ZrO2 in No. 137 was studied in PET-OMAD-S (machine-learned potential), where its orientation-averaged phonon thermal conductivity at 300 K equals 5.596 W/(m K), its lattice contribution to the thermal conductivity normal to the c axis at 300 K equals 6.162 W/(m K), its lattice thermal conductivity κ_L along c at 300 K equals 4.463 W/(m K) and its average κ_L at 300 K (isotopically pure) equals 5.619 W/(m K). When it is measured, the thermal conductivity is 2.5 W/(m K) (tetragonal, ceramic, 293 K, Y2O3-stabilised (Y-TZP)) and the thermal conductivity is 2.3 W/(m K) (TZP ceramic).

Hg2Zn4Se3Te3 in No. 156 was studied in DFT (PBEsol) (remark: doubtful), where its orientation-averaged phonon thermal conductivity at 300 K equals 1.378 W/(m K), its lattice contribution to the thermal conductivity normal to the c axis at 300 K equals 1.742 W/(m K), its lattice thermal conductivity κ_L along c at 300 K equals 0.651 W/(m K) and its average κ_L at 300 K (isotopically pure) equals 1.397 W/(m K).

Within PET-OMat-S (machine-learned potential), Sr2ZnN2 in C2/m is found to have an orientation-averaged phonon thermal conductivity at 300 K of 2.157 W/(m K) and an average κ_L at 300 K (isotopically pure) of 2.166 W/(m K).

GeSi2N4 in No. 227 (2.5 GPa) was studied in PET-OMat-S (machine-learned potential), where its orientation-averaged phonon thermal conductivity at 300 K equals 78.76 W/(m K) and its average κ_L at 300 K (isotopically pure) equals 86.77 W/(m K).

Within DFT (PBEsol), 15R-ZnS in R3m (+1.5% biaxial strain in the (0001) plane) (remark: doubtful: a label or description may not fit the structure that was computed) is found to have an orientation-averaged phonon thermal conductivity at 300 K of 31.36 W/(m K), a lattice contribution to the thermal conductivity normal to the c axis at 300 K of 32.35 W/(m K), a lattice thermal conductivity κ_L along c at 300 K of 29.36 W/(m K) and an average κ_L at 300 K (isotopically pure) of 34.72 W/(m K). In the lab, unstrained ZnS (phase not stated) shows a thermal conductivity of 27.2 W/(m K) (293 K). In the lab, unstrained ZnS (sphalerite, F-43m) shows a thermal conductivity of 26.6 W/(m K) (single crystal, 273 K). In the lab, unstrained ZnS (wurtzite, P63mc) shows a thermal conductivity of 27 W/(m K) (in the basal plane).

1T-HfSe2 (-0.5% [0001] uniaxial strain) was studied in PET-OMat-S+D3(BJ) (machine-learned potential), where its orientation-averaged phonon thermal conductivity at 300 K equals 6.802 W/(m K), its lattice contribution to the thermal conductivity normal to the c axis at 300 K equals 9.093 W/(m K), its lattice thermal conductivity κ_L along c at 300 K equals 2.220 W/(m K) and its average κ_L at 300 K (isotopically pure) equals 6.880 W/(m K).

Within DFT (PBEsol), ordered Mg0.5Cd0.5Se in No. 115 is found to have an orientation-averaged phonon thermal conductivity at 300 K of 6.454 W/(m K), a lattice contribution to the thermal conductivity normal to the c axis at 300 K of 6.847 W/(m K), a lattice thermal conductivity κ_L along c at 300 K of 5.669 W/(m K) and an average κ_L at 300 K (isotopically pure) of 6.636 W/(m K).

ordered Cd0.5Zn0.5S in No. 26 was studied in PET-OMat-S (machine-learned potential), where its orientation-averaged phonon thermal conductivity at 300 K equals 10.51 W/(m K) and its average κ_L at 300 K (isotopically pure) equals 11.01 W/(m K).

Within DFT (r2SCAN), MgO2 in Pnnm is found to have an orientation-averaged phonon thermal conductivity at 300 K of 45.00 W/(m K) and an average κ_L at 300 K (isotopically pure) of 47.61 W/(m K).

Al2NP in No. 31 (+1% biaxial strain parallel to (001)) was studied in PET-MAD-S 1.6 (machine-learned potential), where its orientation-averaged phonon thermal conductivity at 300 K equals 32.95 W/(m K) and its average κ_L at 300 K (isotopically pure) equals 32.95 W/(m K).

Within PET-MAD-S 1.6+D3(BJ) (machine-learned potential), ordered AlP0.5Sb0.5 in No. 160 is found to have an orientation-averaged phonon thermal conductivity at 300 K of 34.04 W/(m K), a lattice contribution to the thermal conductivity normal to the c axis at 300 K of 36.90 W/(m K), a lattice thermal conductivity κ_L along c at 300 K of 28.32 W/(m K) and an average κ_L at 300 K (isotopically pure) of 34.68 W/(m K).

Within DFT (PBEsol), ordered CdSe0.5S0.5 in No. 115 ((2,2) superlattice) (remark: doubtful: the k-mesh, or the interpolation on it, may be too coarse) is found to have an orientation-averaged phonon thermal conductivity at 300 K of 7.766 W/(m K), a lattice thermal conductivity κ_L along c at 300 K of 7.356 W/(m K) and an average κ_L at 300 K (isotopically pure) of 7.947 W/(m K).

Within PET-OMAD-S+D3(BJ) (machine-learned potential), wurtzite BeO in No. 186 (-1% biaxial strain parallel to (10-10)) is found to have an orientation-averaged phonon thermal conductivity at 300 K of 414.2 W/(m K), a lattice contribution to the thermal conductivity normal to the c axis at 300 K of 412.8 W/(m K), a lattice thermal conductivity κ_L along c at 300 K of 417.1 W/(m K) and an average κ_L at 300 K (isotopically pure) of 422.2 W/(m K). When unstrained BeO (P63mc) is measured, the thermal conductivity is 2.1 W/(cm K), or 210 W/(m K) (ceramic, 98% BeO) and the thermal conductivity is 2.5 W/(cm K) (approximate). When unstrained BeO (bromellite, P63mc) is measured, the thermal conductivity is 370 W/(m K) (in the basal plane).

Within PET-MAD-S 1.6 (machine-learned potential), MgZnSe2 in P-4m2 (+2.25% shear strain between [100] and [001]) is found to have an orientation-averaged phonon thermal conductivity at 300 K of 16.59 W/(m K), a lattice contribution to the thermal conductivity normal to the c axis at 300 K of 17.61 W/(m K), a lattice thermal conductivity κ_L along c at 300 K of 14.55 W/(m K) and an average κ_L at 300 K (isotopically pure) of 17.81 W/(m K).

Hf2N2S in No. 71 was studied in DFT (PBEsol) (remark: doubtful: two programs disagree under PBEsol), where its orientation-averaged phonon thermal conductivity at 300 K equals 15.24 W/(m K) and its average κ_L at 300 K (isotopically pure) equals 15.40 W/(m K).

SrLu2O4 in Cmcm was studied in PET-OMAD-S+D3(BJ) (machine-learned potential), where its orientation-averaged phonon thermal conductivity at 300 K equals 3.164 W/(m K) and its average κ_L at 300 K (isotopically pure) equals 3.167 W/(m K).